Calculated properties

crystal, symmetry, system, functional, result, measured
CsMnCl3, R-3m, -, r2SCAN+U, formation energy -1.96 eV/atom, "formation enthalpy -228.8 kcal/mol (CsMnCl3-I, rhombohedral, 298 K, solution calorimetry)"
LiOCN, R3m, compare: mixture, BEEF-vdW, formation energy in BEEF-vdW -1.032 eV per atom; spread of the formation energy over BEEF-vdW's ensemble 0.125 eV per atom; spread of the energy above the mixture of its competing phases 21 meV per atom; share of the ensemble in which it lies below the mixture of its competing phases 0.0 %, -
KNaV2O6, C2, -, r2SCAN+U, theoretical band gap 3.62 eV, -
Bi2CdO6, P-31m, -, r2SCAN+rVV10, formation energy -0.89 eV/atom, -
PbGd4Se3, I4/mmm, -, r²SCAN, density 8.35 g/cm³; energy above competing phases 1 meV/atom; cohesive energy 5.01 eV/atom; states at Fermi level 0.40 per eV per atom, -
Ge5As4, C2/m, -, r²SCAN, net magnetic moment 0.00 μB/atom, -
Nb3Mn2FeB4, Pmmn, -, r²SCAN, largest atomic moment 3.78 μB; magnetisation 0.00 T; size of the spin polarisation at Fermi level 0.0 %; lead of parallel spins over the best other order -195 meV per magnetic atom, -
half-Heusler TiPtGe, F-43m, -, HSE, theoretical band gap 1.63 eV, -
orthorhombic U, -, -, r²SCAN, net magnetic moment 0.00 μB/atom, -
LiScHfS3, P3m1, -, r²SCAN, volume 17.5 Å³/atom, -
Ce2PtIn8, P4/mmm, -, r²SCAN, largest atomic moment 0.97 μB; magnetisation 0.00 T; size of the spin polarisation at Fermi level 0.0 %; lead of parallel spins over the best other order -7 meV per magnetic atom, -
CuInS2, Pna21, -, GGA-PBE, net magnetic moment 0.00 μB/atom, -